Computed values

TASK predicts that interstitial In near the interface of amorphous Al2O3 on amorphous InGaZn4O7 (4.5 Å into the amorphous Al2O3 from interface 2, bonded to 6 O at charge +3, bonded to 1 Al + 1 O at charge +1) (remark: one site in one model; the same calculation in HSE06 missed its lab check) has an effective correlation energy U (negative for negative-U behavior), charge state +2 of -0.74 eV.
r²SCAN ΔSCF on r²SCAN+rVV10 geometries gives an N atom (in C4H13N2OZr; bonded to 2 C and Zr) of the adsorbed product of the step O-Zr(NMe2)3* + H2O → O-Zr(NMe2)2(OH)* + HNMe2 (earlier: Zr(NMe2)4 binds at O-H and loses NMe2 as HNMe2) on a-InGaZnO4 (6.9 OH/nm²) (surface coverage 0.86 nm⁻²) (remark: its lab check passed, but had no case like this; one small patch, and a learned potential made the glass; the surface is metastable, as it has a lower form; the product may have lower forms) a N 1s binding energy (referenced to the vacuum level of the adsorbate-free surface, calibrated to one measured line) of 402.55 eV.